According to r2SCAN, FeCo2SnN [P4/mmm] has an average QTAIM charge of Fe of 0.63 e, an average QTAIM charge of Co of 0.26 e, an average QTAIM charge of Sn of 0.24 e and an average QTAIM charge of N of -1.37 e. At the r2SCAN+rVV10 level, C8H9ClN4O [P-1] shows an average QTAIM charge of C of 0.55 e, an average QTAIM charge of H of 0.31 e, an average QTAIM charge of O of -1.15 e, an average QTAIM charge of N of -1.32 e and an average QTAIM charge of Cl of -0.76 e. According to r2SCAN+rVV10, K2Li2Te4U [C2/m] has an average QTAIM charge of K of 0.81 e, an average QTAIM charge of Li of 0.87 e, an average QTAIM charge of U of 1.80 e and an average QTAIM charge of Te of -1.29 e. At the r2SCAN+rVV10 level, KOsBr6 [R-3m] shows an average QTAIM charge of K of 0.88 e, an average QTAIM charge of Os of 1.28 e and an average QTAIM charge of Br of -0.36 e. At the r2SCAN level, Ta6NbPd [Cmmm] shows an average QTAIM charge of Ta of 0.20 e, an average QTAIM charge of Nb of 0.11 e and an average QTAIM charge of Pd of -1.33 e. According to r2SCAN+rVV10, Ca3La5Se8 [R-3m] has an average QTAIM charge of Ca of 1.45 e, an average QTAIM charge of La of 1.57 e and an average QTAIM charge of Se of -1.52 e. At the r2SCAN level, Mg7Sc3 [C2/m] shows an average QTAIM charge of Sc of 0.83 e and an average QTAIM charge of Mg of -0.36 e. According to r2SCAN, GaMgZn3 [P21/m] has an average QTAIM charge of Mg of 1.56 e, an average QTAIM charge of Zn of -0.29 e and an average QTAIM charge of Ga of -0.68 e. According to r2SCAN+rVV10, Ac3AsCl2S5 [Cc] has an average QTAIM charge of Ac of 2.14 e, an average QTAIM charge of As of 0.80 e, an average QTAIM charge of S of -1.13 e and an average QTAIM charge of Cl of -0.80 e. According to r2SCAN, K2Zn2TeO6 [C2/m] has an average QTAIM charge of K of 0.86 e, an average QTAIM charge of Zn of 1.34 e, an average QTAIM charge of Te of 3.35 e and an average QTAIM charge of O of -1.29 e. At the r2SCAN level, IrMg2Rh9 [P4/mmm] shows an average QTAIM charge of Mg of 1.62 e, an average QTAIM charge of Rh of -0.35 e and an average QTAIM charge of Ir of -0.10 e. According to r2SCAN, CoLa4Sn8 [Pmm2] has an average QTAIM charge of La of 1.42 e, an average QTAIM charge of Co of -0.45 e and an average QTAIM charge of Sn of -0.65 e.